Computed values

[DFT (r2SCAN)] SrMgAg5 in I-4m2: minimum magnesium–silver bond distance d_min = 2.74 Å, closest Ag–Ag contact distance = 2.81 Å, minimum strontium–silver bond distance d_min = 3.15 Å
[DFT (r2SCAN)] TlSmMo2O8 in P4/nnc: formation enthalpy = -2.44 eV atom⁻¹